{"compound": "orthorhombic Ba2Sr6MnTi7O24", "space_group": "#35", "method": "r2SCAN+U", "mean net atomic charge of Ba from Bader analysis [e]": 1.56, "mean net atomic charge of Sr from Bader analysis [e]": 1.63, "mean net atomic charge of Mn from Bader analysis [e]": 2.02, "mean net atomic charge of Ti from Bader analysis [e]": 2.37, "mean net atomic charge of O from Bader analysis [e]": -1.31}